RPBE + harmonic transition-state theory on rescaled rev-vdW-DF2 geometries and vibrations predicts that H diffusion into the Ru(10$\bar{1}$1) surface (1.5 H atoms/nm², from its most stable site up to 2.15 Å deep to that 2.15 to 4.3 Å deep, no tunneling) (remark: the same calculation in rev-vdW-DF2 missed its lab check) has a log10 of the rate constant in s⁻¹ (200 °C) of 8.5, a log10 of the rate constant in s⁻¹ (300 °C) of 9.3 and a log10 of the rate constant in s⁻¹ (400 °C) of 9.8. BEEF-vdW + harmonic transition-state theory on rescaled rev-vdW-DF2 geometries and vibrations predicts that outward diffusion of H at the stepped Rh(211) surface (the most weakly bound atom of an adsorbed layer of 15.5 H atoms/nm² (11 per cell), with the others left on the surface, from its most stable site 2.15 to 4.3 Å deep to that up to 2.15 Å deep, no tunneling) (remark: not checked against measurements) has a log10 of the rate constant in s⁻¹ (200 °C) of 8.3, a log10 of the rate constant in s⁻¹ (300 °C) of 9.0 and a log10 of the rate constant in s⁻¹ (400 °C) of 9.6. BEEF-vdW + harmonic transition-state theory on rescaled rev-vdW-DF2 geometries and vibrations gives inward diffusion of F at the Si/Ti-terminated Ti5Si3(0001) surface (2.1 F atoms/nm², from its most stable site on the surface to that up to 2.15 Å deep) (remark: not checked against measurements; not fully relaxed) a log10 of the rate constant in s⁻¹ (200 °C) of -8.8, a log10 of the rate constant in s⁻¹ (300 °C) of -5.1 and a log10 of the rate constant in s⁻¹ (400 °C) of -2.4. rev-vdW-DF2 + harmonic transition-state theory predicts that out-diffusion of F at the CsCl-type RuSi(110) surface terminated by both Ru and Si (1.4 F atoms/nm², from its most stable site up to 2.15 Å deep to that on the surface) (remark: not checked against measurements; the shallow and deep sites lie at nearly one depth; a host atom moved far off its site; metastable, as a structure with a displaced host atom lies lower; rough, as the saddle is mainly a motion of other atoms; the saddle leads to a state with a displaced host atom) has a log10 of the rate constant in s⁻¹ (200 °C) of 12.4, a log10 of the rate constant in s⁻¹ (300 °C) of 12.5 and a log10 of the rate constant in s⁻¹ (400 °C) of 12.5. r2SCAN+rVV10 + harmonic transition-state theory on rescaled rev-vdW-DF2 geometries and vibrations gives outward diffusion of O at the Ni/Si-terminated NiSi(010) surface (axes b < a < c, 1.7 O atoms/nm², from its most stable site up to 2.15 Å deep to that on the surface) (remark: not checked against measurements; a whole plane shifted sideways, so it may depend on the slab's size; a lower route may have been missed; rough, as the saddle is mainly a motion of other atoms) a log10 of the rate constant in s⁻¹ (200 °C) of 7.0, a log10 of the rate constant in s⁻¹ (300 °C) of 8.1 and a log10 of the rate constant in s⁻¹ (400 °C) of 8.8. BEEF-vdW + harmonic transition-state theory on rescaled rev-vdW-DF2 geometries and vibrations predicts that nitrogen in-diffusion at the stepped Mo(321) surface (the most weakly bound atom of an adsorbed layer of 10.8 N atoms/nm² (6 per cell), with the others left on the surface, from its most stable site up to 2.15 Å deep to that 2.15 to 4.3 Å deep) (remark: not checked against measurements; metastable, as a structure with another adatom moved lies lower; a whole plane shifted sideways, so it may depend on the slab's size) has a log10 of the rate constant in s⁻¹ (200 °C) of -5.5, a log10 of the rate constant in s⁻¹ (300 °C) of -2.3 and a log10 of the rate constant in s⁻¹ (400 °C) of 0.0. BEEF-vdW + harmonic transition-state theory on rescaled rev-vdW-DF2 geometries and vibrations gives the outward O diffusion step at the TiSi(210) surface terminated by Si and Ti (axes b < c < a, 1.0 O atoms/nm², from its most stable site up to 2.15 Å deep to that on the surface) (remark: not checked against measurements; a host atom moved far off its site) a log10 of the rate constant in s⁻¹ (200 °C) of 7.0, a log10 of the rate constant in s⁻¹ (300 °C) of 8.0 and a log10 of the rate constant in s⁻¹ (400 °C) of 8.7. r2SCAN+rVV10 + harmonic transition-state theory on rescaled rev-vdW-DF2 geometries and vibrations predicts that N ingress at the Al-terminated (110) face of Al$_{3}$Ta (1.4 N atoms/nm², from its most stable site up to 2.15 Å deep to that 2.15 to 5 Å deep) (remark: not checked against measurements) has a log10 of the rate constant in s⁻¹ (200 °C) of -1.3, a log10 of the rate constant in s⁻¹ (300 °C) of 1.1 and a log10 of the rate constant in s⁻¹ (400 °C) of 2.9.